## ZrTiAs2 in P-6m2
r2SCAN meta-GGA results
formation energy from the elements: -1.19 eV atom⁻¹